DFT results

According to r2SCAN on r2SCAN+rVV10 geometries, a Si atom (in C6H14NSi; bonded to N, and to 3 Ir of the surface) of reacted SiH3(NiPr2) (split into C6H14NSi (on Ir) and 3 × H (on Ir)) on adsorbate-free Ir(111) (adsorbed at a surface density of 0.98 × 10¹⁴ per cm²) (remark: other products may be lower) has a Bader charge of Si (ground state) of 2.15 e, a Bader charge of Si (with the core hole, counting its charge) of 1.03 e and an adsorbate's gain of Bader electrons with the core hole (which overstates the charge transfer) of 1.93.
According to harmonic transition-state theory on optB88-vdW//rev-vdW-DF2, the loss of one H atom from adsorbed CH3C(C)C(CH2)(CH3)O to the Ru(0001) surface, leaving CH3C(C)C(CH)(CH3)O* and H* (remark: the same calculation in rev-vdW-DF2 missed its lab check on barriers) has a log10 of the forward rate constant in s⁻¹ (200 °C) of 7.5, a log10 of the forward rate constant in s⁻¹ (300 °C) of 8.5, a log10 of the forward rate constant in s⁻¹ (400 °C) of 9.2 and a log10 of the backward rate constant in s⁻¹ (300 °C, per site at unit coverages) of 7.2.
According to r²SCAN, an O atom (bonded to 2 Ga and 1 Zn; 1.81 Å from the defect) at interstitial H (charge +1; as a hydroxyl; nearest metals Zn at 2.4 Å, Ga at 2.5 Å, Ga at 2.6 Å, In at 2.8 Å and In at 3.0 Å) in low-density a-InGaZnO4 model with ρ = 4.75 g·cm⁻³ (remark: not checked against measurements; a learned potential made the glass; includes a lasting rearrangement of the glass; without the cell's charged background, about 0.2 eV higher per unit of positive charge; with the core hole its sign may differ) has an initial-state O 1s binding-energy shift (relative to its element's mean in the defect-free film) of 0.44 eV and an initial-state O 1s binding-energy shift (relative to the same atom without the defect) of 0.35 eV.
At the HSE06 (partly with r2SCAN force constants) + T-matrix and Boltzmann transport level, B at an interstitial site in 4H-SiC (space group P63mc, #186) (4H host, 1×10²⁰ defects per cm³ in charge state +3, scattering by free electrons and holes omitted) (remark: the same calculation in r2SCAN missed its lab check on dopants that give free carriers; the defect's scattering is probably a little low; from a small supercell, whose images affect the defect strongly) shows a mean phonon-defect scattering rate (2 THz) of 0.023 ns⁻¹, a mean phonon-defect scattering rate (3 THz) of 0.14 ns⁻¹, a mean phonon-defect scattering rate (4 THz) of 0.54 ns⁻¹, a mean phonon-defect scattering rate (6 THz) of 4.6 ns⁻¹, a mean phonon-defect scattering rate (8 THz) of 53 ns⁻¹ and a mean phonon-defect scattering rate (12 THz) of 170 ns⁻¹.
According to ωB97M-V/SMD//B3LYP-D4, the second transition state in the aqueous cleavage of the Si-H bond of Si(OH)3-H by OH⁻ (3 further explicit waters, etchant at 1 mol/L, associative path; at this point: Si-H breaks) has a Si-H Wiberg bond order (bond to the leaving group) of 0.25, an intrinsic atomic orbital charge on the central Si of 1.82 e and an intrinsic atomic orbital charge on the leaving H of -0.53 e.
According to r2SCAN on r2SCAN+rVV10 geometries, the reaction Si-O + HF → Si-F + H-O of one molecule with one Si-O bond in SiO2 (amorphous, low density) (attack on Si bonded to 4 O, cleaving one typical 1.61 Å bond to O that bridges 2 Si at 146°) (remark: not checked against measurements; the glass is a bond-switching model) has an energy of the molecule beside the bond before it reacts (relative to the free gas and the empty glass) of -0.27 eV.
At the PBEsol ΔSCF on r2SCAN+rVV10 geometries level, a Cl atom (in Cl3Hf; bonded to Hf; one of 3 alike) of the adsorbed product of the step Si-H* + HfCl4 → Si-HfCl3* + HCl on H/Si(111) (1 ML, one H on each top Si) (adsorbed at a surface density of 0.87 × 10¹⁴ per cm²) (remark: its lab check passed, but had no case like this; the product may have lower forms) shows a core-level Cl 2p3/2 binding energy (from the vacuum level of the adsorbate-free surface, calibrated to one measured line) of 204.52 eV.
According to r²SCAN, the (01-12) surface of hexagonal AlN (space group P63mc, #186) (wurtzite structure, 18.3 Å slab, relaxed in the 1×1 cell, a corrugated cut whose sides interlock by 0.61 Å, with N outermost on both sides) (remark: may depend on the slab's thickness) has a work function (the lower of its 2 distinct values) of 4.5 eV and a work function (the higher of its 2 distinct values) of 5.5 eV.
At the HSE06 level, 6H-AlCaSi (r2SCAN-relaxed structure) shows a mean Fermi velocity of 6.86 ×10⁵ m/s.
According to transition-state theory on rev-vdW-DF2//r2SCAN+rVV10, tetrakis(dimethylamido)hafnium adsorbed on a full inhibitor layer of butylphosphonic acid (bound by BuPO3H2 → PC4H10O3* + ½ H2; 5.4 per nm²), less one molecule per cell, on clean copper (111) surface (lateral cell area 1.48 nm², under 10 Pa of gas) (remark: not checked against measurements; the reference layer relaxed to a lower form; with estimated vibrations) has a log10 of the equilibrium fractional coverage by the intact molecule, ignoring reactions (250 °C) of -11.7.
At the ωB97M-V//ωB97X-D3(BJ) level, gaseous AlH3(OMe2) (name: (dimethyl ether)trihydridoaluminium) (remark: the ion is at best metastable) shows a Al 3p share of the extra electron's orbital in the fragmented anion of 81 %, a Al 3s share of the extra electron's orbital in the fragmented anion of 10 %, a H 1s share of the extra electron's orbital in the fragmented anion of 6 % and a root-mean-square radius of the extra electron's orbital in the fragmented anion of 2.3 Å.
At the r2SCAN with semicore states level, a Zn atom (bonded to 4 O at 1.97 to 2.07 Å) in amorphous In-Ga-Zn oxide (In:Ga:Zn = 2:1:2) (defect-free, quenched sample 1) (remark: such values missed their lab check; a learned potential made the glass) shows a quadrupole coupling C_Q of ⁶⁷Zn of 33.7 MHz.
At the PBEsol on r2SCAN+rVV10 geometries level, TiO2 (rutile) (coherent (001) epilayer on MoO2, I-4 symmetry, axes referred to the ideal rutile cell, a ≤ b) (remark: this method missed its lab check) shows an optical permittivity along a of 5.85, an optical permittivity along b of 5.85 and an optical permittivity along c of 7.91.
According to rev-vdW-DF2, As_Si defect 2.8 Å beneath the Si/Ti-terminated (131) surface of C54 TiSi2 (c > b > a cell setting) (remark: this method missed its lab check on pure metals) has a substitution energy (As taken from gaseous AsH3 minus 3/2 H2, Si returned to solid Si) of -0.82 eV and a segregation energy (from the like site 4.6 Å deep, negative if this site is favored) of 0.06 eV.
According to RPBE//rev-vdW-DF2, *HCOOH → *COOH + *H on CO*-precovered Rh(111), 6.0 CO* nm⁻² (1.01 nm² surface supercell) (remark: any barrier to entering the layer is left out) has an energy of the transition state relative to the gas-phase reactant of 0.56 eV.
According to RPBE//r2SCAN+rVV10, the reaction Hf* + F* + HBr(g) → HfBr* + HF(g) at a top Hf atom (originally bonded to 5 F and 1 O) on amorphous HfO2 with 6.7 F/nm² (surface unit cell of 1.19 nm²) (remark: not checked against measurements; one patch of a glass that a learned potential made; the surface is metastable, as it has a lower form) has a reaction energy of the ligand's uptake of 0.37 eV.